Calculated properties

With r2SCAN+rVV10, we obtain for HfCl4 adsorbed on a full inhibitor layer of imidazole (bound by imidazole → C3H3N2* + ½ H2; 4.4 per nm²) on clean Ru(0001) surface (supercell area of 1.57 nm²) a shortest Hf–N distance between the molecule and an inhibitor (Hf in the molecule, N in the inhibitor) of 2.22 Å, a Hf height of the precursor above the pristine layer's top heavy atom of 1.4 Å and a net Bader charge on the adsorbed molecule of -0.11 e.